BaSn4(150) (Cmcm) by r2SCAN → work function Φ 3.4 eV